Computed values

When In0.3125Ga0.6875As0.875Sb0.125/Al0.125Ga0.875As on GaAs(001) is calculated with HSE06+SOC, the electron barrier from the first layer into the second is 0.340 eV, the hole barrier from the first layer into the second is 0.415 eV, the computed first layer's gap is 0.684 eV and the computed second layer's gap is 1.44 eV.
When MgS/GaAs on a (110) GaAs substrate is calculated with HSE06+SOC (remark: this method failed a lab check: barrier for electrons), the electron barrier from the first layer into the second is -0.532 eV.
We ran HSE06+SOC on AlP/In0.625Ga0.375As0.1875P0.8125 on a (001) GaAs substrate and found that its electron barrier from the first layer into the second is 0.211 eV, its hole barrier from the first layer into the second is -0.592 eV, its computed first layer's gap is 1.89 eV and its computed second layer's gap is 1.51 eV.
When Si1−xGex (x = 0.96875)/Si1−xGex (x = 0.1875) on a (001) Si0.75Ge0.25 substrate is calculated with HSE06+SOC, the electron barrier from the first layer into the second is -0.386 eV, the hole barrier from the first layer into the second is 0.790 eV, the computed first layer's gap is 0.603 eV and the computed second layer's gap is 1.01 eV.
We ran HSE06+SOC on AlxGa1−xN (x = 0.0625)/InxGa1−xN (x = 0.25) on a (0001) GaN substrate and found that its electron barrier from the first layer into the second is -0.728 eV, its computed first layer's gap is 3.35 eV and its computed second layer's gap is 2.30 eV.
When InxGa1−xAs (x = 0.5)/InxGa1−xAs (x = 0.125) on a (001) InP substrate is calculated with HSE06+SOC, the electron barrier from the first layer into the second is 0.102 eV, the hole barrier from the first layer into the second is -0.138 eV, the computed first layer's gap is 0.652 eV and the computed second layer's gap is 0.616 eV.
We ran HSE06+SOC on GaAs0.0625Sb0.9375/AlAs0.3125Sb0.6875 on In0.875Ga0.125As(110) and found that its electron barrier from the first layer into the second is 0.274 eV, its hole barrier from the first layer into the second is 0.623 eV, its computed first layer's gap is 0.611 eV and its computed second layer's gap is 1.51 eV.
We ran HSE06+SOC on Ge1−xSnx (x = 0.125)/Si1−xGex (x = 0.78125) on a (001) Ge0.9Sn0.1 substrate and found that its electron barrier from the first layer into the second is 0.103 eV, its hole barrier from the first layer into the second is 0.177 eV, its computed first layer's gap is 0.280 eV and its computed second layer's gap is 0.560 eV.
When GaAs/Al0.125Ga0.875As0.25P0.75 on GaAs(001) is calculated with HSE06+SOC, the electron barrier from the first layer into the second is 0.109 eV, the hole barrier from the first layer into the second is 0.274 eV, the computed first layer's gap is 1.30 eV and the computed second layer's gap is 1.69 eV.
When InAs1−xPx (x = 0.625)/CdSe on a (110) GaSb substrate is calculated with HSE06+SOC (remark: this method failed a lab check: barrier for electrons), the electron barrier from the first layer into the second is 0.173 eV.
When AlxGa1−xAs (x = 0.75)/GaAs on a (001) GaAs substrate is calculated with HSE06+SOC, the electron barrier from the first layer into the second is -0.223 eV, the hole barrier from the first layer into the second is -0.434 eV, the computed first layer's gap is 1.96 eV and the computed second layer's gap is 1.30 eV.
We ran HSE06+SOC on AlxGa1−xN (x = 0.125)/AlxGa1−xN (x = 0.9375) on a (0001) AlN substrate and found that its electron barrier from the first layer into the second is 1.15 eV, its computed first layer's gap is 3.58 eV and its computed second layer's gap is 5.47 eV.
We ran HSE06+SOC on Al0.6875Ga0.3125As0.5625P0.4375/AlP on a (001) GaP substrate and found that its electron barrier from the first layer into the second is -0.242 eV, its hole barrier from the first layer into the second is 0.647 eV, its computed first layer's gap is 1.80 eV and its computed second layer's gap is 2.20 eV.
We ran HSE06+SOC on Zn0.1875Cd0.8125Se/Cd0.8125Mg0.1875S0.5625Se0.4375 on InP(001) and found that its electron barrier from the first layer into the second is 0.180 eV, its hole barrier from the first layer into the second is 0.428 eV, its computed first layer's gap is 1.46 eV and its computed second layer's gap is 2.07 eV.
We ran HSE06+SOC on Si/Si1−xGex (x = 0.1875) on a (110) Si substrate and found that its electron barrier from the first layer into the second is 0.0392 eV, its hole barrier from the first layer into the second is -0.207 eV, its computed first layer's gap is 1.12 eV and its computed second layer's gap is 0.955 eV.
We ran a dielectric-dependent hybrid+SOC on PbZrO3/LaSc0.25Y0.75O3 on BaSnO3(001) (remark: this method failed a lab check: barrier for electrons) and found that its electron barrier from the first layer into the second is 2.39 eV.